First-principles data

orthorhombic silver copper sulfide (AgCuS) (Pnma), (1 0 0) surface plane, thickness t = 7.9 Å; r2SCAN meta-GGA; electron affinity χ: 3.2 eV
rhombohedral zirconium titanium niobium nitride (Zr4Ti2NbN7) (R-3m); HSE06 hybrid DFT; enthalpy of formation: -1.7 eV/atom
tetragonal tantalum chromium nitride (Ta3Cr5N4) (P4mm), neutral tantalum vacancy (site 2 of 3), pure-element reservoirs, 48-atom supercell; DFT (PBEsol) (remark: doubtful); E_f: 3.6 eV
trigonal Zr-Ni-In-Ga compound Zr2Ni4InGa (P-3m1); r2SCAN meta-GGA; lattice parameter a: 4.174 Å; unit cell dimension c: 8.040 Å; mass per unit volume: 8.239 g cm⁻³; average nearest-neighbour interatomic distance: 2.543 Å; minimum interatomic distance: 2.501 Å
tetragonal HgAg2GeS4 (I-4); r2SCAN meta-GGA (remark: doubtful); harmonic average of the effective mass of holes over crystal directions: 0.845 m_e
V3Ni2 (I4/mmm), (110) surface, 3.5 Å film; MACE-MPA-0 (machine-learned potential); surface energy σ: 2.4 J/m^2
ScPtNiGa (P-6m2), (11-20) surface, 8.3 Å film; DFT (PBEsol); WF: 4.4 eV
hexagonal Sc-Zn compound ScZn2 (P63/mmc), (10-10) surface plane, thickness t = 9.0 Å; optPBE-vdW; WF: 3.6 eV